First-principles data

Crystal & Space group & Theory & Result \\
\hline
Ta2V3Cu & R-3m & r2SCAN & ρ 11.00 g/cc; mean NN distance 2.605 Å; cell length a 4.903 Å; unit-cell edge length c 12.58 Å; average of the 6 shortest interatomic distances from the Cu site 2.530 Å \\
CSi3 & P2/m & r2SCAN & ρ 2.930 g/cc; mean NN distance 1.925 Å; cell length a 5.644 Å; lattice parameter b 3.022 Å; unit-cell edge length c 6.401 Å; β (conventional cell) 91.78 ° \\
silver tin antimonide (Ag4SnSb) & C2/m & PBEsol & ρ 9.356 g/cc; mean NN distance 2.809 Å; cell length a 9.238 Å; lattice parameter b 3.300 Å; unit-cell edge length c 8.859 Å; β (conventional cell) 118.0 ° \\
sodium telluride (Na2Te5) & C2/m & r2SCAN & ρ 4.736 g/cc; mean NN distance 2.966 Å; cell length a 9.965 Å; lattice parameter b 8.788 Å; unit-cell edge length c 5.906 Å; β (conventional cell) 112.0 ° \\
LaScMo10 intermetallic & I4/mmm & r2SCAN & ρ 9.300 g/cc; mean NN distance 2.755 Å; cell length a 4.497 Å; unit-cell edge length c 20.19 Å; average bond length from Sc to its 14 closest atoms 3.112 Å; average bond length from La to its 14 closest atoms 3.114 Å \\
cesium rubidium magnesium chloride (CsRb2MgCl5) & Immm & r2SCAN & ρ 2.929 g/cc; mean NN distance 2.804 Å; cell length a 4.985 Å; lattice parameter b 7.562 Å; unit-cell edge length c 15.20 Å; average Cl-site bond length (first coordination sphere) 2.525 Å \\
Y2Ta2GeSi & P4mm & r2SCAN & ρ 8.490 g/cc; mean NN distance 2.810 Å; cell length a 4.019 Å; unit-cell edge length c 7.754 Å; average of the 8 shortest interatomic distances from the Ta site 2.796 Å \\
molybdenum titanium selenide (Mo2TiSe6) & C2/m & rVV10 & ρ 6.030 g/cc; mean NN distance 2.557 Å; cell length a 13.94 Å; lattice parameter b 3.416 Å; unit-cell edge length c 8.852 Å; β (conventional cell) 111.2 ° \\